Simulation summary

According to RPBE + defect scattering theory, Ag on Mo's site in MoSi2 in I4/mmm (remark: not checked against measurements; only the initial slope, as a whole at.% may add far less) has a Δρ0,avg/c in the dilute limit of 130 μΩ cm per at.%.